Computed values

harmonic transition-state theory on rev-vdW-DF2 predicts that MoCl4* → MoCl3* + Cl* on the Si-terminated (10-11) surface of hexagonal MoSi2 (remark: this method missed its lab check on barriers; the surface itself rearranges; the barrier may be too low, as DFT didn't follow the whole path) has a log10 of the forward rate constant in s⁻¹ (200 °C) of 11.7, a log10 of the forward rate constant in s⁻¹ (300 °C) of 11.8, a log10 of the forward rate constant in s⁻¹ (400 °C) of 11.9, a log10 of the backward rate constant in s⁻¹ (300 °C, per site at unit coverages) of 2.9 and a log10 of the reaction probability per collision from the gas (300 °C) of 0.0.